First-principles data

DD-RSH-CAM gives the Cu_Ge defect in cristobalite-like GeSe2 (space group I-42d, #122) a shortest Cu–Se bond length, q = -2 of 2.44 Å and a displacement of Cu from the lattice site in charge state -2 of 0.01 Å.